Calculated properties

* LiRuBr₄ (I-4, #82): SevenNet-0 (machine-learned potential) polycrystalline shear modulus in the Voigt-Reuss-Hill approximation 4.74 GPa, Hill-averaged Young's modulus 12.34 GPa, c11 12.52 GPa, c12 7.30 GPa, c13 9.65 GPa, c33 20.25 GPa
* H₅NCl₂ (Imm2, #44): PET-OMat-S+D3(BJ) (machine-learned potential) polycrystalline shear modulus in the Voigt-Reuss-Hill approximation 4.45 GPa, Hill-averaged Young's modulus 12.19 GPa, Poisson's ratio (Voigt–Reuss–Hill average) 0.368
* HfPt₂Ag (I4/mmm, #139): PET-OMat-S (machine-learned potential) polycrystalline shear modulus in the Voigt-Reuss-Hill approximation 80.65 GPa, Hill-averaged Young's modulus 211.7 GPa, c11 246.9 GPa, c12 153.7 GPa, c13 152.0 GPa, c33 291.9 GPa
* Pb₃P₄ (P-43m, #215): r2SCAN polycrystalline shear modulus in the Voigt-Reuss-Hill approximation 20.58 GPa, Hill-averaged Young's modulus 51.64 GPa, c11 54.14 GPa, c12 25.59 GPa, c44 26.29 GPa
* Sr₂ZnNAs (P2₁/m, #11): PET-OMat-S (machine-learned potential) polycrystalline shear modulus in the Voigt-Reuss-Hill approximation 31.93 GPa, Hill-averaged Young's modulus 79.13 GPa, Poisson's ratio (Voigt–Reuss–Hill average) 0.239, polycrystalline longitudinal elastic wave velocity v_l 4.442 km s⁻¹, transverse wave speed c_T in a polycrystalline solid 2.601 km s⁻¹, Debye characteristic temperature from elastic data 301.1 K
* ordered Sr₀.₅Ca₁.₅SnO₄ (Pm, #6): HSE06 polycrystalline shear modulus in the Voigt-Reuss-Hill approximation 65.57 GPa, Hill-averaged Young's modulus 167.8 GPa, highest phonon frequency at q = 0 for the cell used in the calculation 628.0 cm⁻¹, excess enthalpy over a mechanical mixture of Pbam Ca₂SnO₄ and Pbam Sr₂SnO₄ 6.400 meV atom⁻¹, Poisson's ratio (Voigt–Reuss–Hill average) 0.279, polycrystalline longitudinal elastic wave velocity v_l 6.509 km s⁻¹
* ordered CuAl₀.₅Ga₀.₅Te₂ (I-4, #82): PET-OMAD-S (machine-learned potential) polycrystalline shear modulus in the Voigt-Reuss-Hill approximation 21.85 GPa, Hill-averaged Young's modulus 57.80 GPa, highest phonon frequency at q = 0 for the cell used in the calculation 297.4 cm⁻¹, excess enthalpy over a mechanical mixture of I-42d CuAlTe₂ and I-42d CuGaTe₂ 0.726 meV atom⁻¹, Poisson's ratio (Voigt–Reuss–Hill average) 0.323, polycrystalline longitudinal elastic wave velocity v_l 3.844 km s⁻¹
* K₂CoF₂Br₂ (C2/m, #12): PBEsol polycrystalline shear modulus in the Voigt-Reuss-Hill approximation 12.16 GPa, Hill-averaged Young's modulus 31.43 GPa, maximum atom-resolved spin moment 2.432 μB, Poisson's ratio (Voigt–Reuss–Hill average) 0.292, polycrystalline longitudinal elastic wave velocity v_l 3.382 km s⁻¹, transverse wave speed c_T in a polycrystalline solid 1.834 km s⁻¹
* KZnSb (P4/nmm): LDA polycrystalline shear modulus in the Voigt-Reuss-Hill approximation 15.16 GPa, Hill-averaged Young's modulus 39.09 GPa, c11 59.68 GPa, c12 21.64 GPa, c13 19.16 GPa, c33 42.87 GPa
* ScCu4ZnAl2 (P4/mmm): MACE-MPA-0 (machine-learned potential) polycrystalline shear modulus in the Voigt-Reuss-Hill approximation 42.17 GPa, Hill-averaged Young's modulus 111.5 GPa, c11 192.2 GPa, c12 41.78 GPa, c13 93.99 GPa, c33 110.3 GPa
* In₃Al₂SbTe₆ (C2/m, #12): SevenNet-0 (machine-learned potential) polycrystalline shear modulus in the Voigt-Reuss-Hill approximation 15.01 GPa, Hill-averaged Young's modulus 38.87 GPa, highest phonon frequency at q = 0 for the cell used in the calculation 208.8 cm⁻¹, excess enthalpy over a mechanical mixture of R-3m InSbTe₂ and R-3m InAlTe₂ 1.959 meV atom⁻¹, Poisson's ratio (Voigt–Reuss–Hill average) 0.294, polycrystalline longitudinal elastic wave velocity v_l 2.993 km s⁻¹
* AgCuAl2 (R3m): EAM (force field) (remark: doubtful: it relaxed to a cell whose proportions differ from the given one's by over 8%) polycrystalline shear modulus in the Voigt-Reuss-Hill approximation 34.49 GPa, Hill-averaged Young's modulus 93.78 GPa, c11 173.3 GPa, c12 96.13 GPa, c13 74.52 GPa, c33 167.2 GPa